Computed values

According to HSE06 hybrid DFT, RbK₂DyV₂O₈ (P-3m1) (remark: 4f levels left out) has a theoretical least direct gap of 5.11 eV.
According to r2SCAN+U, Nd₂Mo₂O₇ (I4₁/a) (remark: 4f levels left out) has an energy above hull of 0.0 meV/atom, a density of 6.76 g/cm³ and a net moment without 4f moments of 4 μB per formula unit.
At the r2SCAN meta-GGA level, CrRu₅Ir₆ (Cmmm) shows a plasma frequency of 4.69 eV, a rms Fermi velocity of 3.68 ×10⁵ m/s, a resistivity times mean free path of 9.21 ×10⁻¹⁶ Ω m², a lowest plasma frequency of 4.39 eV, a highest plasma frequency of 4.97 eV and a resistivity times mean free path along best axis of 8.52 ×10⁻¹⁶ Ω m².
According to r2SCAN meta-GGA, NdCrB₄ (Pbam) has an electrons per atom (filled shells, Nd 5d) of 2.1, a band centre from the Fermi level (filled shells, Nd 5d) of -3.73 eV, an electrons per atom (filled shells, Cr 3d) of 4.9, a band centre from the Fermi level (filled shells, Cr 3d) of -2.48 eV, an electrons per atom (filled shells, B 2p) of 2.4 and a band centre from the Fermi level (filled shells, B 2p) of -3.99 eV.
At the r2SCAN shifted to the HSE06 gap level, SnTaF₇ (P2₁/m) shows an onset of direct absorption at 1 per μm of 5.62 eV, a theoretical onset above band gap of 0.05 eV, an onset of direct absorption at 10 per μm of 5.68 eV, a direct absorption at 589 nm of 0.00 per μm and an efficiency of an ideal solar cell 0.5 μm thick by direct absorption of 0.0 %.
At the r2SCAN+rVV10 level, KTlSe (P2₁/m) shows a hole mass (along b) of 0.64 m_e, a hole mass (at 4° from a) of 0.97 m_e and a hole mass (at 4° from the normal to the ab plane) of 16 m_e.
According to r2SCAN meta-GGA, SmNi₂As₂ (I4/mmm) has an electrons per atom (filled shells, Sm 5d) of 2.3, a band centre from the Fermi level (filled shells, Sm 5d) of -3.19 eV, an electrons per atom (filled shells, Ni 3d) of 8.9, a band centre from the Fermi level (filled shells, Ni 3d) of -2.18 eV, an electrons per atom (filled shells, As 4s) of 1.6 and a band centre from the Fermi level (filled shells, As 4s) of -12.43 eV.
At the r2SCAN meta-GGA level, SrAu₂InGa (P4/nmm) shows a mean Bader charge (Sr) of 1.45 e, a mean Bader charge (Au) of -1.08 e, a mean Bader charge (In) of 0.38 e and a mean Bader charge (Ga) of 0.33 e.
According to r2SCAN meta-GGA, Pd2Ag3Au (Cmmm) has a shear modulus of 37.4 GPa, a Young's modulus of 103 GPa, a Poisson ratio of 0.37, a density of 12.3 g/cm³, a hydrostatic bulk modulus of 135 GPa and a universal anisotropy index of 1.3.
At the r2SCAN meta-GGA level, SrNi₂As₂ (I4/mmm) shows a permittivity at 633 nm (ε1) of -1.7 and a permittivity at 633 nm (ε2) of 8.3.
According to r2SCAN+rVV10, K2BiNpS4 (P2/m) has a distance to the next valence band of its spin of 0.04 eV.
At the r2SCAN+U level, BaCo₂F₆ (P-31m) shows a magnetic moment of 0.67 μB per atom.
At the r2SCAN with spin–orbit coupling level, Sr(SeH)Br (C2/m) shows a valence spin splitting of 0.00 meV, a valence spin splitting coefficient α of 0.00 eV Å, a conduction spin splitting of 0.00 meV and a conduction spin splitting coefficient α of 0.00 eV Å.
According to r2SCAN meta-GGA, RhVO₄ (rhodium vanadate) (I4₁md) has a mean Bader basin volume (Rh) of 11.1 Å³, a mean Bader basin volume (V) of 6.4 Å³ and a mean Bader basin volume (O) of 10.8 Å³.
At the r2SCAN+U level, MnHf(AsO₄)₂ (I-4m2) shows a quadrupole coupling size (Hf) of 96.3 MHz and a highest NQR line (Hf) of 20.6 MHz.
According to r2SCAN+rVV10, ZnSnSbP (Cc) has a nearest neighbours (Zn–P) of 2.36 Å, a nearest neighbours (Sn–P) of 2.54 Å and a nearest neighbours (Zn–Sb) of 2.63 Å.